{"formula": "Al5AsP4", "sg": "R3m", "case": "using the Ga5P4As cell parameters", "xc": "HSE06 hybrid DFT", "calculated band-gap energy [eV]": 1.99}